Task: estimate the LAK on r2SCAN geometries result for an O atom (bonded to 2 Ga and 1 Zn at 1.81 to 1.96 Å) in amorphous InGaZnO₄ (pristine structure from quench run 3) (remark: such values missed their lab check; a learned potential made the glass).
Answer: ¹⁷O quadrupolar coupling constant C_Q 5.48 MHz